| crystal | space group | system | theory | remark | result |
|---|---|---|---|---|---|
| CaPt₆B₄ | P3̄m1, trigonal | - | r2SCAN meta-GGA | - | Pt-site Vzz 26.5 ×10²¹ V/m²; EFG asymmetry parameter η at the Pt site 0.18 |
| FrCm2F8 | C2/m | - | HSE06 hybrid DFT | - | theoretical electronic band gap 0.10 eV |
| In2Si2O7 | C2/m | interstitial In, in the growth that favours it most | r²SCAN with HSE06 band edges | further charges may be stable | defect formation energy at mid-gap 1.24 eV |
| Fe₂HfAl | P4/mmm, tetragonal | - | r²SCAN + SOC | - | magneto-crystalline anisotropy energy density K_MCA 2.37 MJ/m³; magnetic anisotropy energy (MAE) 0.42 meV per magnetic atom |